Mg_Si at the coincidence-site-lattice interface between Si-terminated CoSi₂(111) and bilayer graphene (one solute atom per 1.10 nm², matched at 3:7 surface cells, rotated by 10.9°, graphene strained by 0.1% and 0.1%) was studied in rev-vdW-DF2 (remark: the same calculation in r2SCAN missed its lab check; an idealized interface, with no sites tried inside the graphene), where its Rice-Wang work-of-separation change ΔW_sep per segregated atom ending up on the exposed graphene (positive if strengthening) equals 2.45 eV.